{"formula": "amorphous InGaZnO4 (a-InGaZnO4)", "case": "Zn atom (bonded to 4 O; 3.46 Å from the defect) at an O vacancy (charge +2; the missing O was bonded to 2 Ga and 1 Zn; nearest metals Ga at 2.3 Å, Zn at 2.4 Å, Ga at 2.4 Å, Ga at 3.1 Å and In at 3.5 Å)", "xc": "HSE06 on r²SCAN geometries", "remark": "such values missed their lab check; a learned potential made the glass", "⁶⁷Zn NQCC (C_Q) [MHz]": 20.3}